tetragonal Ag3ZnGa12 (P4/mmm) was studied in r2SCAN, where its occupation n_4p per Ga atom equals 2.0 and its occupied Ga 4p band center relative to the Fermi level equals -4.33 eV.